Computed values

EAM (force field) predicts that the (100) facet of Pd$_{2}$Au$_{3}$Ag intermetallic (C2/m) (thickness t = 9.3 Å) has a surface energy of 1.1 J/m^2.

PET-OMAD-S (machine-learned potential) predicts that the (11-20) surface of MgZn3O4 (R-3m) (6.1 Å film) has a surface energy of 1.7 J/m^2.

r2SCAN gives the (001) facet of bcc iron (thickness t = 5.7 Å) (remark: doubtful: it includes the strain energy of another functional's geometry) a surface energy of 2.4 J/m^2. As measured, Fe (Im-3m) has a mean surface energy of 2.1 J/m² (generally measured just below the melting point).

PET-OMat-S (machine-learned potential) gives the (010) facet of titanium niobium germanide (TiNbGe$_{2}$) (Cmmm) (thickness t = 4.7 Å) a surface energy of 0.8 J/m^2.

LDA predicts that the (11$\bar{2}$0) facet of Sn$_{2}$CGe (R3m) (thickness t = 7.7 Å) has a surface energy of 0.7 J/m^2.

r2SCAN predicts that the (001) facet of Au$_{2}$AgSn intermetallic (Cmcm) (thickness t = 4.9 Å) (remark: doubtful: it includes the strain energy of another functional's geometry) has a surface energy of 0.6 J/m^2.

r2SCAN predicts that the (100) surface of TiW3 (C2/m) (8.9 Å film) has a surface energy of 3.2 J/m^2.

SCAN gives the (110) surface of AlN (F-43m) (6.2 Å film) (remark: doubtful: it includes the strain energy of another functional's geometry) a surface energy of 2.5 J/m^2.